Task: estimate the hybrid DFT (HSE06) result for the (100) surface of TaCo2Ni (I-4m2) (9.0 Å film) (remark: doubtful: the cells may be in different spin or electronic states, so their differences needn't come from the stated change).
Answer: vacuum work function 4.19 eV

Task: estimate the rVV10 result for a neutral vacant platinum site in trigonal Ga3PdPt2Mg3 (#157) (supercell size: 27 atoms, reference: pure elements) (remark: doubtful: it includes the strain energy of another functional's geometry).
Answer: formation energy 2.10 eV

Q: What does AM05 give for orthorhombic NiScSi (#74)?
A: The N(E) within ~0.4 eV of EF is 0.703 states/eV per atom.

Task: estimate the DFT (r2SCAN) result for tetragonal AlCsTe2 (#140) (remark: doubtful).
Answer: average electron effective mass 0.43 m0

Q: What does DFT (PBEsol) give for MgB2GeO6 (R-3)?
A: The formation energy is -2.35 eV per atom.

Task: estimate the DFT (r2SCAN) result for rhombohedral Ti2Se3 (#167).
Answer: theoretical energy gap 0.00 eV

Task: estimate the DFT (r2SCAN) result for a selenium-on-oxygen substitution (site 2 of 3) in monoclinic VSrP2O8 (#12) (on 1 of 24 sublattice sites).
Answer: theoretical widest gap in the density of states around EF 0.870 eV and theoretical HOMO-LUMO gap 0.662 eV

Task: estimate the DFT (PBEsol) result for tetragonal Cr2MoNbC2 (#99).
Answer: formation energy -0.22 eV per atom

Task: estimate the optB88-vdW result for a (0001) film of Ir2In3 (about 11 Å thick, with Cd for the outermost In).
Answer: vacuum work function 4.15 eV

Task: estimate the DFT (r2SCAN) result for the (100) surface of MoIr2 (Pnma) (7.1 Å film).
Answer: avg. NN distance rNN 2.642 angstrom, slab thickness between the outermost nuclei 5.340 angstrom and minimum interatomic distance 2.611 angstrom

Task: estimate the MS-PBEl result for the (110) surface of BaPdSn (P213) (10.0 Å film).
Answer: vacuum work function 2.50 eV

Task: estimate the optB88-vdW result for the (100) surface of CaAg2SnS4 (I-42m) (6.1 Å film).
Answer: conduction band minimum below the vacuum level 4.12 eV

Q: What does SevenNet-l3i5 (machine-learned potential) give for orthorhombic Cu2Ag3CdMg2 (#21)?
A: The bulk elastic modulus is 82 GPa.

Q: What does HISS give for a neutral vacant titanium site (13-fold site) in triclinic Ti4HfN (#2) (calculated in a cell of 36 atoms)?
A: The N(E) within ~0.4 eV of EF is 0.503 states/eV per atom.

Task: estimate the MS0 result for the tetragonal VTiAs (100) surface (#129) (d_slab = 5.3 Å).
Answer: N(E) within ~0.2 eV of EF 0.750 states/eV per atom

Task: estimate the DFT (PBEsol) result for the tetragonal CuNpPO (100) surface (#129) (d_slab = 3.7 Å).
Answer: N(E) within ~0.2 eV of EF 1.650 states/eV per atom, spin polarisation in the vicinity of the Fermi level 79.79 % and max. atomic spin moment ms 2.700 Bohr magnetons

Task: estimate the DFT (r2SCAN) result for monoclinic Ga8P2As3Sb3 (#6).
Answer: lattice parameter a 8.210 angstrom, lattice parameter b 4.097 angstrom and lattice parameter c 11.56 angstrom

Task: estimate the HLE17 result for the (001) surface of NaSO2 (P2/c) (5.8 Å film).
Answer: conduction band minimum below the vacuum level 3.25 eV

Task: estimate the hybrid DFT (HSE06) result for RbMgCrF6 (P312).
Answer: lattice parameter a 5.254 angstrom, lattice parameter c 6.133 angstrom, ρ 3.123 g/cm3, avg. NN distance rNN 2.026 angstrom and minimum interatomic distance 1.915 angstrom

Task: estimate the DFT (PBEsol) result for a zirconium-on-aluminum substitution in paraelectric barium aluminum oxide (on 1 of 12 sublattice sites).
Answer: net magnetic moment of the simulation cell (spin only) 1 Bohr magnetons and max. atomic spin moment ms 0.053 Bohr magnetons

Task: estimate the hybrid DFT (HSE06) result for Pt substituting for Ru in TaRuCu (I4mm) (1 in 9) (remark: doubtful: it includes the strain energy of another functional's geometry).
Answer: energy of substitution -0.20 eV

Task: estimate the SCAN result for tetragonal Nb3B2 (#127) (remark: doubtful: it includes the strain energy of another functional's geometry).
Answer: formation energy -0.64 eV per atom

Q: What does r²SCAN+rVV10 give for Sc substituting for Ti (next to 4 Co, 4 Mo and 6 Ti) in Ti4MoCo3 (P4/mmm) (1 in 16)?
A: The energy of substitution is 0.69 eV.

Q: What does MS1 give for a tungsten-on-chromium substitution in tetragonal Cr2V3 (#139) (on 1 of 10 sublattice sites)?
A: The N(E) within ~0.4 eV of EF is 1.184 states/eV per atom.